{"compound": "monoclinic Ga7P4AsSb2", "space_group": "Cm, #8", "system": "neutral vacant Ga site (site 2 of 7), 28-atom cell, from the pure elements", "method": "r²SCAN", "formation energy E_f [eV]": 3.98}
{"compound": "cubic Li2CaGe", "space_group": "Fm-3m, #225", "system": "neutral vacant Li site, 64-atom cell, from the pure elements", "method": "PET-MAD-S 1.6 (machine-learned potential)", "formation energy E_f [eV]": -0.20}
{"compound": "tetragonal LaCo2B2", "space_group": "I4/mmm, #139", "system": "neutral vacant Co site, 25-atom cell, from the pure elements", "method": "PBEsol", "formation energy E_f [eV]": 3.41}
{"compound": "Co3Ni5", "space_group": "Pmm2", "system": "neutral Ni vacancy (site 3 of 5), 32-atom cell, Co-rich", "method": "MACE-MPA-0 (machine-learned potential)", "formation energy E_f [eV]": 1.53}
{"compound": "cubic Rh2CuGe", "space_group": "Fm-3m, #225", "system": "neutral Cu-on-Ge antisite, 32-atom cell, from the pure elements", "method": "r²SCAN", "remark": "doubtful", "formation energy E_f [eV]": 1.60}
{"compound": "Ca2MgPAs", "space_group": "Cmc21", "system": "neutral As vacancy, 30-atom cell, from the pure elements", "method": "HSE06", "remark": "doubtful: it includes the strain energy of another functional's geometry", "formation energy E_f [eV]": 4.33}
{"compound": "Ga4NP2Sb", "space_group": "P3m1", "system": "neutral Ga vacancy (next to 3 P), 32-atom cell, from the pure elements", "method": "r²SCAN+SOC", "remark": "doubtful: it includes the strain energy of another functional's geometry", "formation energy E_f [eV]": 1.06}
{"compound": "orthorhombic TiNb2WAl12", "space_group": "Cmm2, #35", "system": "neutral W-on-Nb antisite (site 2 of 2), 48-atom cell, from the pure elements", "method": "HSE06", "remark": "doubtful: it includes the strain energy of another functional's geometry", "formation energy E_f [eV]": 1.28}
{"compound": "tetragonal ZrTi2TaGe2", "space_group": "P4mm, #99", "system": "neutral vacant Ti site, 24-atom cell, from the pure elements", "method": "r²SCAN+SOC", "formation energy E_f [eV]": 1.79}
{"compound": "Mg2Ni3Si", "space_group": "R-3m", "system": "neutral Si-on-Ni antisite, 24-atom cell, from the pure elements", "method": "PBEsol", "formation energy E_f [eV]": 0.42}
{"compound": "orthorhombic Mn2FePt2Ni7", "space_group": "Cmmm, #65", "system": "neutral vacant Ni site (next to 2 Fe, 2 Mn and 8 Ni), 24-atom cell, from the pure elements", "method": "HSE06", "remark": "doubtful: it includes the strain energy of another functional's geometry", "formation energy E_f [eV]": 2.29}
{"compound": "SrTaNO2", "space_group": "P4mm", "system": "neutral Sr vacancy, 30-atom cell, from the pure elements", "method": "r²SCAN", "remark": "doubtful: it includes the strain energy of another functional's geometry", "formation energy E_f [eV]": 7.61}
{"compound": "cubic perovskite TlMnCl3", "space_group": "Pm-3m, #221", "system": "neutral vacant Tl site, 30-atom cell, from the pure elements", "method": "LDA", "remark": "doubtful: it includes the strain energy of another functional's geometry", "formation energy E_f [eV]": 2.27}
{"compound": "triclinic Pt5Cu3", "space_group": "P1, #1", "system": "neutral vacant Pt site (site 4 of 5), 24-atom cell, Cu-rich", "method": "rev-vdW-DF2", "remark": "doubtful: it includes the strain energy of another functional's geometry", "formation energy E_f [eV]": 1.18}
{"compound": "hexagonal ZrFe6P4", "space_group": "P-6m2, #187", "system": "neutral vacant Fe site (4-fold site), 33-atom cell, from the pure elements", "method": "PBEsol", "formation energy E_f [eV]": 1.50}
{"compound": "monoclinic KCr5S8", "space_group": "C2/m, #12", "system": "neutral K interstitial, 28-atom cell, from the pure elements", "method": "SevenNet-0 (machine-learned potential)", "remark": "not the ground state", "formation energy E_f [eV]": -0.17}
{"compound": "monoclinic ScTaO4", "space_group": "P2/m, #10", "system": "neutral vacant Ta site, 24-atom cell, from the pure elements", "method": "LDA", "remark": "doubtful: it includes the strain energy of another functional's geometry", "formation energy E_f [eV]": 14.43}
{"compound": "cubic Co2PtTe4", "space_group": "Fd-3m, #227", "system": "neutral Te interstitial, 28-atom cell, from the pure elements", "method": "HSE06", "remark": "doubtful: it includes the strain energy of another functional's geometry", "formation energy E_f [eV]": 2.49}
{"compound": "orthorhombic GaAl6P2As5", "space_group": "Imm2, #44", "system": "neutral vacant Al site (site 1 of 6), 28-atom cell, from the pure elements", "method": "r²SCAN+SOC", "remark": "doubtful: it includes the strain energy of another functional's geometry", "formation energy E_f [eV]": 3.96}
{"compound": "tetragonal CoPtNi2", "space_group": "P4/mmm, #123", "system": "neutral vacant Pt site, 32-atom cell, from the pure elements", "method": "SevenNet-0 (machine-learned potential)", "formation energy E_f [eV]": 1.96}
{"compound": "tetragonal PdCuAl2", "space_group": "P4/mmm, #123", "system": "neutral vacant Cu site, 32-atom cell, from the pure elements", "method": "HSE06", "remark": "doubtful: it includes the strain energy of another functional's geometry", "formation energy E_f [eV]": 0.52}
{"compound": "Re2SeTe3", "space_group": "P-1", "system": "neutral Re-on-Se antisite, 36-atom cell, from the pure elements", "method": "rVV10", "remark": "doubtful", "formation energy E_f [eV]": 5.30}
{"compound": "tetragonal SrMo2Si2C", "space_group": "P4/mmm, #123", "system": "neutral H at an interstitial site, 24-atom cell, from the pure elements", "method": "r²SCAN", "formation energy E_f [eV]": 0.32}
{"compound": "AuCuIn2Sn4", "space_group": "P3m1", "system": "neutral Sn-on-Cu antisite, 32-atom cell, from the pure elements", "method": "r²SCAN+SOC", "formation energy E_f [eV]": 0.69}
{"compound": "hexagonal YbCu2", "space_group": "P63/mmc, #194", "system": "neutral vacant Yb site, 36-atom cell, Yb-rich", "method": "PET-OMat-S (machine-learned potential)", "formation energy E_f [eV]": 1.23}
{"compound": "tetragonal Zr2Pt3NiSi4", "space_group": "P-4m2, #115", "system": "neutral vacant Pt site (5-fold site), 40-atom cell, from the pure elements", "method": "MACE-MPA-0 (machine-learned potential)", "formation energy E_f [eV]": 2.71}
{"compound": "In3PAs2", "space_group": "P21", "system": "neutral In vacancy (site 2 of 3), 24-atom cell, from the pure elements", "method": "PBEsol", "formation energy E_f [eV]": 3.61}
{"compound": "tetragonal Rb2KPdF6", "space_group": "I4/m, #87", "system": "neutral vacant F site (2-fold site), 30-atom cell, from the pure elements", "method": "r²SCAN-L", "remark": "doubtful: it includes the strain energy of another functional's geometry", "formation energy E_f [eV]": 2.76}
{"compound": "monoclinic SrCaSiO4", "space_group": "P21/m, #11", "system": "neutral Li at an interstitial site, 28-atom cell, from the pure elements", "method": "optB88-vdW", "remark": "doubtful: it includes the strain energy of another functional's geometry", "formation energy E_f [eV]": 1.26}
{"compound": "orthorhombic Sc7Ge2Te2", "space_group": "Imm2, #44", "system": "neutral Te-on-Ge antisite, 33-atom cell, from the pure elements", "method": "r²SCAN+SOC", "remark": "doubtful: it includes the strain energy of another functional's geometry", "formation energy E_f [eV]": -0.01}
{"compound": "Sn2Ge3Se2Te3", "space_group": "R3m", "system": "neutral Se-on-Te antisite (next to 3 Ge), 40-atom cell, from the pure elements", "method": "mBEEF", "remark": "doubtful: it includes the strain energy of another functional's geometry", "formation energy E_f [eV]": -0.08}
{"compound": "triclinic Bi2S3", "space_group": "P-1, #2", "system": "neutral vacant S site (5-fold site), 30-atom cell, S-rich", "method": "HSE06", "remark": "doubtful: it includes the strain energy of another functional's geometry", "formation energy E_f [eV]": 1.94}